DFT results

A neutral Te-on-Cd antisite defect (next to 1 Se and 3 Te) in trigonal MgCd3SeTe3 (space group P3m1) (32-atom supercell, referenced to the pure elements) was studied in r²SCAN, where its E_form equals 2.66 eV. Within r²SCAN, a neutral vacancy on the Zn sublattice (site 1 of 3) in monoclinic ordered Mg0.25Zn0.75O (space group P21/m) (32-atom supercell, referenced to the pure elements) is found to have an E_form of 4.98 eV. A neutral vacancy on the Ba sublattice (site 1 of 2) in trigonal LiBa3Ta2O9 (lithium barium tantalum oxide) (space group P-3m1) (30-atom supercell, referenced to the pure elements) was studied in SevenNet-0 (machine-learned potential), where its E_form equals 9.10 eV. Within r²SCAN, a neutral vacancy on the N sublattice (site 2 of 2) in tetragonal Ti8CN3 (space group P-4m2) (24-atom supercell, referenced to the pure elements) is found to have an E_form of 5.02 eV. Within r²SCAN, a neutral Zn-on-Au antisite defect (12-fold site) in triclinic LaAu9Zn3 intermetallic (space group P-1) (26-atom supercell, referenced to the pure elements) is found to have an E_form of -0.06 eV. Within DFT-LDA, a neutral Sn-on-Sb antisite defect in tetragonal Au2Cu2SnSb (gold copper tin antimonide) (space group I4mm) (30-atom supercell, referenced to the pure elements) (remark: doubtful: it includes the strain energy of another functional's geometry) is found to have an E_form of -0.27 eV. A neutral Ti-on-Sn antisite defect in cubic Ti3Sn intermetallic (space group Pm-3n) (32-site supercell, μ_Sn at the Sn-rich limit) was studied in PET-OMAD-S (machine-learned potential), where its E_form equals 1.89 eV. A neutral Sn vacancy in Sn2Si5CGe6 (space group P1) (42-atom cell, from the pure elements) was studied in DFT-LDA (remark: doubtful: it includes the strain energy of another functional's geometry), where its E_form equals 3.05 eV.